DFT results

1. NbSeSI2 in P-1, two-dimensional (2D) nanosheet, 2 layers: HSE06+D3 VBM depth below vacuum 5.78 eV
2. CaBiO2I in I4mm, (100) surface, 4.0 Å film: TASK VBM depth below vacuum 5.69 eV
3. Mg2HgS3 in Fdd2, (010) surface, 6.1 Å film: HSE12 VBM depth below vacuum 6.90 eV
4. ordered Ba0.5Ca0.5O (010) surface in Pnma, 9.2 Å film: DFT-r2SCAN VBM depth below vacuum 2.34 eV
5. LiBaGaP2 (110) surface in C2/m, 7.6 Å film: DFT-HSE06 VBM depth below vacuum 4.38 eV
6. ordered W0.25Mo0.75SeTe in Cm, two-dimensional (2D) nanosheet, 2 layers: DFT (LDA) (remark: doubtful) VBM depth below vacuum 5.74 eV
7. MgLa2VO6 (11-20) surface in R-3, 5.5 Å film: DFT-r2SCAN VBM depth below vacuum 3.62 eV
8. KLiZnTe2 (100) surface in I-4m2, 13.0 Å film: DFT-r2SCAN VBM depth below vacuum 4.49 eV
9. ReSeTe in P-1, sheet, 2 layers: rVV10 VBM depth below vacuum 4.96 eV
10. ordered PbSe0.5Te0.5 (100) surface in I4_1/amd, 9.4 Å film: HISS+SOC VBM depth below vacuum 4.77 eV
11. YFBr2 in Immm, two-dimensional (2D) nanosheet, 4 layers: rev-vdW-DF2 VBM depth below vacuum 7.57 eV
12. ordered Hf0.75Zr0.25S2, two-dimensional (2D) nanosheet: TPSS VBM depth below vacuum 6.49 eV
13. Cd2P3I (010) surface in C2/c, 9.3 Å film: DFT-PBEsol VBM depth below vacuum 4.52 eV
14. Ca2GeS4 (001) surface in Fddd, 7.5 Å film: DFT-r2SCAN VBM depth below vacuum 6.50 eV
15. MgCrO3 (10-11) surface in R-3, 8.2 Å film: HSEsol VBM depth below vacuum 5.29 eV
16. Al6P5Sb (100) surface in C2, 11.8 Å film: HISS VBM depth below vacuum 6.03 eV
17. vanadium(IV) oxybromide in Immm, two-dimensional (2D) nanosheet, 3 layers: r²SCAN+D3(BJ) VBM depth below vacuum 6.60 eV
18. SrCaMgAsSb in Cmc21, (100) surface, 4.5 Å film: HLE16 VBM depth below vacuum 3.98 eV
19. BeHg4Te5, (010) surface slab, about 9 Å thick (on the ordered crystal's own axes): HSE12 VBM depth below vacuum 5.54 eV
20. TiGeO4 (001) surface in P2_1/c, 4.9 Å film: PBEsol+U VBM depth below vacuum 7.00 eV
21. BeTlBr3 (001) surface in C2/m, 10.8 Å film: DFT (LDA) VBM depth below vacuum 6.62 eV
22. tungsten(IV) selenide, two-dimensional (2D) nanosheet: DFT (LDA) VBM depth below vacuum 5.41 eV
23. ordered PbS0.6Se0.4 (110) surface in I4/mmm, 9.0 Å film: DFT-r2SCAN VBM depth below vacuum 4.58 eV
24. CdAlSbSe (11-20) surface in R3m, 6.5 Å film: DFT-r2SCAN VBM depth below vacuum 5.47 eV